ωB97X-D3(BJ) gives gaseous GeH2(NH2)2⁺ (doublet, cation of: diaminogermane) a central atom–ligand distance d(Ge–H) of 1.512 Å, a central atom–ligand distance d(Ge–N) of 1.862 Å, a θ(H–Ge–H) of 123 deg, a θ(H–Ge–N) of 110 deg and a θ(N–Ge–N) of 87 deg.
B3LYP-D4/C-PCM predicts that the first transition state in the aqueous oxidation of the Ge-H bond of Ge(SiH3)2F-H (a cluster model of SiGe) by H2O2 (3 further explicit waters, etchant at 1 mol/L, multistep oxidation; at this point: Ge-O forms and 2 H transfers) has a d(Ge–H) for the bond to the leaving group of 1.543 Å, a magnitude of the imaginary wavenumber of 354 cm-1, a Ge-O distance (forming bond) of 2.132 Å and an angle between the forming bond and the leaving-group bond of 87 deg.
B3LYP-D4/C-PCM gives the second intermediate in the aqueous cleavage of the Ge-H bond of GeH(GeH3)2-H (a cluster model of germanium) by OH⁻ (2 further explicit waters, etchant at 1 mol/L, associative path; at this point: with the bond broken and a new group on the center) a d(Ge–H) for the bond to the leaving group of 3.440 Å, a length of the new Ge-O bond of 1.831 Å and an angle subtended at the central atom by the added group and the leaving group of 43 deg.
ωB97X-D3(BJ) gives gaseous GeH2Me (name: dihydrido(methyl)germanium) a central atom–ligand distance d(Ge–H) of 1.544 Å, a Ge–C interatomic distance of 1.959 Å, a θ(C–Ge–H) of 111 deg and a θ(H–Ge–H) of 109 deg.